First-principles data

* Au2Zn3Sn2 (P63/mmc), Ga substituting for Au (11-fold site), 1 in 12: HSE N(E) within ~0.4 eV of E$_F$ 0.288 states/eV per atom